DFT results

We ran r²SCAN on a neutral cesium vacancy defect in CsMg3CdAs3 (No. 25) (32-atom host supercell) and found that its mean outward displacement of first-shell atoms from the defect site is -0.023 angstrom and its maximum host-atom displacement Δr_max is 0.229 angstrom.
When W2SnS5Te (No. 8) is calculated with rVV10, the wavenumber of the lowest-lying optical phonon at the Brillouin zone centre (negative if imaginary) is 47.56 cm-1.